Computed values

Task: estimate the r2SCAN with HSE06 band edges result for the Mn3Co/HfO2 interface (remark: a learned potential made the glass; doubtful).
Answer: hole barrier height 3.719 eV

Q: What does r2SCAN with HSE06 band edges give for the crystalline IrNb/HfO2 interface (remark: a learned potential made the glass; doubtful)?
A: The hole barrier height is 3.819 eV.

Task: estimate the r2SCAN with HSE06 band edges result for the crystalline TaWN2/HfSiO4 interface, with 4.5 interfacial O atoms per nm² (remark: a learned potential made the glass; doubtful).
Answer: hole barrier height 3.75 eV

Task: estimate the r2SCAN with HSE06 band edges result for the RhTl/HfSiO4 interface (remark: a learned potential made the glass; doubtful).
Answer: hole barrier height 4.671 eV